HfIrNi in Cmcm | r2SCAN+rVV10 | N(E) within ~0.2 eV of E$_F$ 0.662 states/eV per atom
Ti$_5$Mg$_2$ in C2/m, +2.25% [010] uniaxial strain, lateral dimensions fixed | r2SCAN | N(E) within ~0.2 eV of E$_F$ 1.257 states/eV per atom | E(ε) − E(0) 2.449 meV/atom | uniaxial tensile stress (negative in compression) 2.502 GPa